Calculated properties

Formula & Symmetry & System & Theory & G_surf/G_total (ballistic, surface states having over 75% of their weight within 5 Å of the surface) [%] \\
\hline
ScAl & Pm-3m & free-standing (111) slab, 3.02 nm thick,, 31 atomic layers, Al-terminated on both sides, T = 300 K, transport along [10-1], projected onto atomic spheres & DFT (r2SCAN) & 12 \\
molybdenum disilicide & I4/mmm & free-standing (110) slab, 2.94 nm thick,, thickness: 13 atomic layers, top-side adsorbate: ordered O at 5.6 atoms/nm², temperature: 300 K, transport direction: [1-1-1], partitioning: atomic-sphere projection & DFT (r2SCAN) & 44 \\